NbN (niobium(III) nitride) [Fm-3m, no. 225] (pure shear stress on the (001) plane in the [110] direction) was studied in r2SCAN (remark: in r2SCAN the structure is unstable, or nearly so, even before it's strained), where its distance between the Nb-N neighbours that the load stretches most (at 15.8% shear strain) equals 2.239 Å, its distance between the Nb-N neighbours that the load stretches most (at 17.5% shear strain) equals 2.246 Å, its distance between the Nb-N neighbours that the load stretches most (at 21% shear strain) equals 2.261 Å, its distance between the Nb-N neighbours that the load stretches most (at 24.5% shear strain) equals 2.279 Å, its distance between the Nb-N neighbours that the load stretches most (at 28% shear strain) equals 2.298 Å and its distance between the Nb-N neighbours that the load stretches most (at 31.5% shear strain) equals 2.323 Å.